With RPBE//rev-vdW-DF2, we obtain for SiFI2 adsorbed on Si-terminated t-WSi2(112) (remark: the same calculation in rev-vdW-DF2 missed its lab check; the surface itself rearranges; some starts fell apart, so it may be short-lived) a formation energy referenced to gas-phase HF, SiH4, HI and H2 of -2.74 eV.
With DFT-HSE06, we obtain for substitutional N at the O site in a-InGaZnO with In:Ga:Zn = 2:2:1 (at an O site originally bonded to Ga at 1.79 Å, In at 2.10 Å, In at 2.12 Å, Fermi level at the conduction band minimum, against ½N2 and ½O2) (remark: a learned potential made the glass; not checked against measurements, and a related check on crystals missed; a single hole may be bound too weakly; one site in one model) a formation energy of the defect in the 0 charge state of 4.56 eV.
Calculations on MeCp adsorbed on Ru(0001) with r2SCAN+rVV10//rev-vdW-DF2 (remark: the same calculation in rev-vdW-DF2 missed its lab check) yield an E_form using CH4 gas and H2 gas as references of 4.53 eV.
Calculations on the MoF adsorbate on Mo(321) with rev-vdW-DF2 (remark: this method missed its lab check) yield a formation energy referenced to solid Mo and gas-phase HF and H2 of -1.18 eV.
Calculations on substitutional N at the O site in a-InGaZnO with In:Ga:Zn = 1:3:2 (at an O site originally bonded to Ga at 1.79 Å, Zn at 1.94 Å, Zn at 2.10 Å, In at 2.41 Å, Fermi level at the conduction band minimum, against ½N2 and ½O2) with DFT-r2SCAN (remark: a learned potential made the glass; not checked against measurements, and a related check on crystals missed; one site in one model) yield a formation energy of the defect in the -1 charge state of 4.08 eV.
Calculations on the CHCHCHC adsorbate on Co(0001) with r2SCAN+rVV10//rev-vdW-DF2 (remark: the same calculation in rev-vdW-DF2 missed its lab check) yield an E_form using CH4 gas and H2 gas as references of 5.07 eV.
With HISS, we obtain for interstitial O near the a-SiO2/a-InGaZnO4 interface (1.6 Å into the amorphous SiO2 from interface 2, bonded to 2 O at charge +2, bonded to 2 Si at charge -2, Fermi level at the VBM of amorphous InGaZnO4, against O2 molecules) (remark: one site in one model; the defect moves or rebonds away from this site; not converged with the cell's size; not checked against measurements) a formation energy, charge state -1 of 4.49 eV and a formation energy, charge state -2 of 6.84 eV.
With DD-PBE0, we obtain for Cl on O's site in amorphous In-Ga-Zn oxide (In:Ga:Zn = 1:3:6) (at an O site originally bonded to Ga at 1.84 Å, Zn at 1.99 Å, Zn at 2.01 Å, Zn at 2.07 Å, Fermi level at the conduction band minimum, against ½Cl2 and ½O2) (remark: a learned potential made the glass; not checked against measurements; one site in one model) a formation energy of the defect in the +1 charge state of 2.31 eV and a formation energy of the defect in the -1 charge state of 2.70 eV.
With RPBE//rev-vdW-DF2, we obtain for the CHCHC(O)CHCCHC adsorbate on Ni(111) (remark: the same calculation in rev-vdW-DF2 missed its lab check) a formation energy relative to CH4(g), H2O(g) and H2(g) of 11.43 eV.
With RPBE//rev-vdW-DF2, we obtain for CH2CHCHC adsorbed on the Si-terminated (10-11) surface of hexagonal MoSi2 (remark: the same calculation in rev-vdW-DF2 missed its lab check) an E_form using CH4 gas and H2 gas as references of 5.33 eV.
Calculations on the CH2CH(O)CHC adsorbate on Ir(111) with r2SCAN+rVV10//rev-vdW-DF2 (remark: the same calculation in rev-vdW-DF2 missed its lab check) yield a formation energy relative to CH4(g), H2O(g) and H2(g) of 4.16 eV.
With HISS, we obtain for an N vacancy near the interface of h-BN on monolayer MoS2 (5.1 Å into the h-BN from interface 2, at a site bonded to 3 B, Fermi level at the VBM of monolayer MoS2, against N2 molecules) (remark: one site in one model; not converged with the cell's size; not checked against measurements) a formation energy, charge state +1 of 5.47 eV.